amorphous SiO2 with 4.1 OH/nm², reaction O-[C3H9Si]* + AlMe3 → O-AlMe2* + [C3H9Si]Me (AlMe3 = trimethylaluminium) at a full inhibitor layer of (dimethylamino)trimethylsilane (bound by SiMe3(NMe2) + H* → SiC3H9* + C2H7N; 2.8 per nm²), less one molecule per cell,, 1.45 nm² cell, gas at 10 Pa; transition-state theory on r2SCAN+rVV10 (remark: not checked against measurements; one patch of a glass that a learned potential made; the slab has a lower form; with estimated vibrations); common logarithm of the net per-site reaction rate in s⁻¹ at 150 °C, competition from other reactions ignored -16.0; common logarithm of the net per-site reaction rate in s⁻¹ at 250 °C, competition from other reactions ignored -13.3; common logarithm of the net per-site reaction rate in s⁻¹ at 350 °C, competition from other reactions ignored -11.4
amorphous InGaZnO4 of low density (5.53 g/cm³), In atom (neighbours O at 2.03, 2.11, 2.12, 2.28 and 2.32 Å; nearest metal Ga at 2.98 Å; 2.58 Å from the defect) at an O vacancy (charge +2; the missing O was bonded to 2 In and 2 Zn; nearest metals In at 2.0 Å, Zn at 2.5 Å, In at 2.6 Å, Zn at 3.1 Å and Zn at 3.3 Å); LAK on r2SCAN geometries (remark: such values missed their lab check, which had only other elements; a learned potential made the glass; includes a lasting rearrangement of the glass); C_Q(¹¹⁵In) 446 MHz; electric-field-gradient (EFG) asymmetry η 0.06